First-principles data

GaAl2P3 (Imm2), (010) surface, 5.8 Å film by DFT-LDA -> surface energy 1.17 J/m²
monoclinic ordered InSb<sub>0.5</sub>As<sub>0.5</sub>(010) slab (Cm), 6.7-Å-thick slab by DFT-LDA (remark: doubtful: it includes the strain energy of another functional's geometry) -> surface energy 0.63 J/m²
orthorhombic Hg<sub>2</sub>ZnTe<sub>3</sub>(010) slab (Imm2), 6.9-Å-thick slab by PBE+D3 -> surface energy 0.38 J/m²
trigonal Ta<sub>2</sub>TiC<sub>3</sub>(10-10) slab (P-3m1), 10.9-Å-thick slab by DFT (PBE) -> surface energy 3.73 J/m²